Within r2SCAN+rVV10, IrCu7 in P-6m2 (remark: doubtful: it includes the strain energy of another functional's geometry) is found to have a formation energy of 0.3 eV atom⁻¹. MnTiCl6 in R-3, #148 was studied in DFT (PBEsol), where its formation energy equals -1.4 eV atom⁻¹. Li2CdGe in Fm-3m was studied in SevenNet-0 (machine-learned potential), where its formation energy equals -0.3 eV atom⁻¹. Within rVV10, C16H11IO in P1, #1 is found to have a formation energy of -0.1 eV atom⁻¹. LaCuSe2 in P63/mmc was studied in DFT (r2SCAN), where its formation energy equals -1.4 eV atom⁻¹. ordered AlP0.5As0.5 in P1, #1 was studied in DFT (r2SCAN), where its formation energy equals -0.7 eV atom⁻¹. Within rVV10, AlB2N3 in P63/m, #176 is found to have a formation energy of -1.1 eV atom⁻¹. Within rev-vdW-DF2, SnCd7Se4Te4 in Pm, #6 is found to have a formation energy of -0.4 eV atom⁻¹. Ba5As2OSe in P4/mmm, #123 was studied in SevenNet-0 (machine-learned potential), where its formation energy equals -1.6 eV atom⁻¹. ZrNiZnSi2 in I-4m2 was studied in SevenNet-0 (machine-learned potential), where its formation energy equals -0.5 eV atom⁻¹. Within DFT (r2SCAN), BaRh3Ge2 in P6/mmm is found to have a formation energy of -0.7 eV atom⁻¹. Within PET-MAD-S 1.6 (machine-learned potential), RbAg3Cl6 in Cmmm, #65 is found to have a formation energy of -0.9 eV atom⁻¹.